DFT results

With r²SCAN, we obtain for W impurity in titanium trialuminide in I4/mmm (chemical-potential range limited by precipitation of the pure elements or by vacancies forming spontaneously, without other compounds as competing phases) (remark: this method missed its lab check; this route is in doubt) an activation energy for Al-vacancy-mediated diffusion at equilibrium under Ti-rich conditions, referenced to the most stable site of 2.98 eV and an Al-rich equilibrium activation enthalpy of diffusion via V_Al, with its most stable site as the zero of energy of 5.84 eV.
Calculations on the surface reaction PF2_ads → PF_ads + F_ads on single-crystal Ru(0001) with rev-vdW-DF2 yield a dTS(P-F), breaking bond of 2.14 angstrom, an imaginary frequency of the transition state (magnitude, rigid slab) of 253 cm^-1, a net Bader charge on the adsorbate in the activated complex of -0.48 e and an E_ZPE(TS) − E_ZPE(IS) of -0.04 eV.
Calculations on the surface reaction CH2CC_ads → CHCC_ads + H_ads on single-crystal Ir(211) with harmonic transition-state theory on optB88-vdW//rev-vdW-DF2 (remark: the same calculation in rev-vdW-DF2 missed its lab check on barriers) yield a log10(kf/s⁻¹) at 200 °C of 1.6, a log10(kf/s⁻¹) at 300 °C of 3.7, a log10(kf/s⁻¹) at 400 °C of 5.2 and a log10(k_rev/s⁻¹) at 300 °C, per site at unit coverages of 5.4.
Calculations on gold incorporated on the gallium sublattice (Au_Ga) in IGZO in R3m (ordered model, q = 0, defect density 1e20 cm⁻³, orientational average) with PBEsol (partly with r2SCAN force constants) + T-matrix and Boltzmann transport (remark: the same calculation in r2SCAN missed its lab check; the real, disordered material conducts heat much less well) yield a lattice thermal conductivity κL at 300 K in the mass-only approximation for defect scattering of 19.7 W/m-K and a lattice thermal conductivity κL at 300 K including only the force-constant perturbation of the defect of 19.2 W/m-K.
With HSE06 ΔSCF on r2SCAN+rVV10 geometries, we obtain for a C atom (in a molecule with no bond to the surface; bonded to 3 H and C; C-C 1.52 Å) of intact adsorbed (2,4-dimethylpentadienyl)(ethylcyclopentadienyl)ruthenium on amorphous SiO2 surface with OH at an areal density of 4.1 nm⁻² (coverage = 0.69/nm2) (remark: not checked against measurements; one small patch, and a learned potential made the glass; the surface is metastable, as it has a lower form) a core-level C 1s binding-energy shift (relative to C bonded to 3 H and C in gaseous Ru(EtCp)(dmpd), 1.52 Å from its heavy neighbour) of -0.39 eV.
With RPBE ΔSCF on r2SCAN+rVV10 geometries, we obtain for a surface W atom (bonded to 10 W, and to Cl and Ti of the adsorbate; level with the adsorbate-free surface's top heavy atom; one of 4 alike) beside reacted TiCl4 (split into Cl2Ti (on W) and 2 × Cl (on W)) on pristine tungsten (110) substrate (coverage = 0.88/nm2) (remark: its lab check passed, but had no case like this; other products may be lower) a BE(W 4f7/2) relative to the Fermi edge with single-line experimental calibration of 31.12 eV and a W 4f7/2 core-level shift with respect to the substrate line of -0.27 eV.
Calculations on a free-standing ZrO2 slab (parent phase: polar orthorhombic Pca21, orientation: (111), cation layers: 5) (polar axis along c, 4 H2O adsorbed on each surface and 1 H⁺ transferred from the positive to the negative surface per 46 Å² cell) with r2SCAN+rVV10 (remark: the same calculation in HSE06 missed its lab check; some molecules are loosely bound and turn easily; sensitive to the arrangement of H; the k-mesh can miss a band edge) yield an ionization energy from the bulk VBM at the positive polar surface of 6.25 eV and an ionization energy (IE) from the bulk VBM at the face with negative polarization charge of 5.42 eV.
Calculations on WCl5 adsorbed on amorphous Si3N4 with 4.3 NH2 and 4.3 NH per nm² (coverage 0.86 per nm², intact) with RPBE-D3//r2SCAN+rVV10 (remark: not checked against measurements; one small patch, and a learned potential made the glass; the surface is metastable, as it has a lower form; a bond of the surface opens) yield an adsorption energy, negative when adsorption is favourable of -2.26 eV.
With r2SCAN-D4//ωB97X-D3(BJ), we obtain for e + HCN → H + CN+ + 2e (dissociative ionization, gas phase) (parent molecule: hydrogen cyanide) a 0 K thermochemical threshold energy of 19.21 eV.
Calculations on the reaction EtOH → C2H5O* + H* (by C-H scission; EtOH = ethanol) on clean (110) surface of molybdenum (1.12 nm² slab cell, gas phase at 10 Pa) with transition-state theory on optB88-vdW//r2SCAN+rVV10 (remark: r2SCAN+rVV10 missed its lab check on sticking probabilities; assumes that the H is carried off; with estimated vibrations) yield a base-10 logarithm of the per-site net rate in s⁻¹ at 150 °C, assuming no competing reactions of 4.1, a base-10 logarithm of the per-site net rate in s⁻¹ at 250 °C, assuming no competing reactions of 3.5, a base-10 logarithm of the per-site net rate in s⁻¹ at 350 °C, assuming no competing reactions of 3.1 and a base-10 logarithm of the per-site net rate in s⁻¹ at 450 °C, assuming no competing reactions of 2.8.
Calculations on SiCl2* → SiCl* + Cl* on Rh(111) already carrying 15.9 × 10¹⁴ Si adatoms/cm² (slab cell with a surface area of 1.01 nm²) with harmonic transition-state theory on RPBE//rev-vdW-DF2 yield a log10(kf/s⁻¹) at 200 °C of 7.5, a log10(kf/s⁻¹) at 300 °C of 8.3, a log10(kf/s⁻¹) at 400 °C of 8.9, a log10(k_rev/s⁻¹) at 300 °C, per site at unit coverages of 10.6 and a log10 of the probability of reaction per surface impingement from the gas at 300 °C of -0.1.
Calculations on one Ni atom on free-standing monolayer 1T-HfS2 with one S vacancy in the upper face with HSE06+rVV10 on r2SCAN+rVV10 geometries (remark: the same calculation in r2SCAN+rVV10 missed its lab check) yield a binding energy at the global-minimum site with respect to the free atom, positive if bound of 3.75 eV, a saddle-point energy for permeation relative to the free atom of -2.07 eV, an energy change from an adatom on the pristine sheet to the most stable site of -0.41 eV and an energy difference between the penetration transition state and an adatom on the pristine sheet, positive if the transition state is higher of 1.27 eV.
With RPBE, we obtain for Cl substituting for Al at the coincidence interface of RuAl(110) with Ti-terminated TiN(111) (one solute atom per 1.64 nm², matched at 13:21 surface cells, rotated by 11.3°, TiN strained by 1.7% and -1.2%) (remark: the same calculation in r2SCAN missed its lab check; an idealized interface, with no sites tried inside the TiN; a lower, rearranged form isn't counted; the conductor would break within itself first) a Rice-Wang change in work of separation per solute atom, solute on the TiN fracture surface (negative if embrittling) of -3.44 eV.
With PBEsol ΔSCF on r2SCAN+rVV10 geometries, we obtain for a surface Al atom (bonded to 5 O; 1.4 Å below the adsorbate-free surface's top heavy atom) beside reacted Ta(NMe2)5 (split into C8H24N4Ta (on Al and O) and C2H6N (on Al)) on clean α-Al2O3(0001) slab (coverage = 0.73/nm2) (remark: its lab check passed, but had no case like this; its calibration, in a metal, may not carry over; other products may be lower) an Al 2p3/2 BE (vs. E_vac of the adsorbate-free surface, one-point calibration to experiment) of 78.41 eV.
Calculations on a hafnium monovacancy (V_Hf) in ordered Hf0.5Zr0.5O2 in Pc (polar orthorhombic phase, Hf and Zr in alternate (001) planes, charge -1, spin 1/2, about C1 symmetry, nucleus: Zr with 7 O at 2.05 to 2.33 Å, 4.18 Å from the atom with the most spin) with r2SCAN on HSE06 geometries (remark: the state is in doubt; the isotropic part is numerically unsure by about 3 MHz; the isotropic part lacks core polarization; in a test radical the isotropic part was over 25% off the all-electron value) yield an isotropic ⁹¹Zr HFCC of -1.07 MHz.
Calculations on Sc in place of one Ru atom 4.3 Å below the Al-terminated RuAl(100) surface with r2SCAN+rVV10 on rescaled rev-vdW-DF2 geometries (remark: the same calculation in rev-vdW-DF2 missed its lab check on pure metals) yield a reaction energy ΔE for host + Sc(s) → Sc-substituted host + Ru(s) of 0.30 eV.
Calculations on (dimethylamino)trimethylsilane adsorbed on Si(100)-(2×1), with one H on each dimer atom (1.18 nm² cell, gas at 10 Pa) with transition-state theory on HSE06-D3(BJ)//r2SCAN+rVV10 (remark: not checked against measurements) yield a log10 of the equilibrium site occupancy (fraction of sites) by the intact molecule at 250 °C, neglecting reactions of -8.3.
With HSE06-D3(BJ)//r2SCAN+rVV10, we obtain for the reaction [C4H9S]* + MoO2Cl2 → Cl* + [C4H9S]MoO2Cl at a full inhibitor layer of butanethiol (bound by BuSH + OH* → C4H9S* + H2O; 3.3 per nm²), less one molecule per cell, on amorphous HfO2 with 6.7 OH per nm² (1.19 nm² cell) (remark: not checked against measurements; one patch of a glass that a learned potential made) a ΔE_rxn (separated reactants → adsorbed products) of -1.17 eV and a reaction energy between isolated reactants and isolated products of 0.25 eV.
With PBEsol, we obtain for wurtzite Al0.67Sc0.33N with B on 8.33% of the cation sites ((0001) film at +2% biaxial strain, one quasi-random Al28Sc16B4N48 cell, single domain) (remark: the same calculation in r2SCAN+rVV10 missed its lab check) an out-of-plane d33,f of a substrate-clamped film of 24.47 pm/V.
Calculations on Cl substituting for Al at the (112)[1-10] symmetric tilt grain boundary in θ-CuAl2 (substituting on the most open Al site, one solute atom per 0.83 nm²) with r²SCAN (remark: not checked against measurements; the solute relaxes over 1 Å off that site) yield a solute segregation energy, referenced to a substitutional site in bulk CuAl2 (negative values favour segregation) of -0.86 eV.
With r2SCAN+rVV10, we obtain for vacancy-compensated In-doped Pca2₁ HfO2, In on 18.8% of cation sites and vacancies on 4.69% of O sites (0 GPa, Hf26In6O61 quasirandom supercell, single configuration, single domain, 1-axis on the long axis, 3-axis on the polarization vector as defined from cubic fluorite) (remark: not checked against measurements; functionals disagree widely) an e33 of 0.21 C/m2.
With LAK on r2SCAN geometries, we obtain for an O atom (neighbours Ga at 1.86 Å (which has 3 O), Zn at 2.01 Å (4 O), Zn at 2.02 Å (4 O), Zn at 2.05 Å (4 O); 3.18 Å from the defect) at an O vacancy (charge +1; the missing O was bonded to 3 Ga; nearest metals Ga at 1.6 Å, Ga at 1.9 Å, Ga at 2.4 Å, Zn at 3.5 Å and Zn at 3.7 Å) in amorphous ternary oxide containing gallium and zinc in a mole ratio of 1 to 2 (remark: a learned potential made the glass; this form is never the stable one in HSE06) a site-projected s spin magnetisation (PAW sphere) of 0.006 electrons and a p component of the local spin magnetization in the PAW sphere of 0.083 electrons.
Calculations on gaseous TiClI (name: chloroiodotitanium) with PBE0-D3(BJ)//ωB97X-D3(BJ) (remark: not checked against measurements) yield an adiabatic IP of 7.92 eV.
Calculations on the Ti vacancy on Si-terminated C49 TiSi2(021) (unreconstructed) with r²SCAN (remark: not checked against measurements; its lowest form is Si vacancy plus Ti vacancy plus Si adatom; a lower path may exist; another, rearranged cut of this plane is lower; this ideal face wouldn't be stable in equilibrium) yield a ν0 across [100] from the Vineyard formula of 560 THz and an unstable-mode frequency at the saddle point, across [100] (magnitude) of 3.4 THz.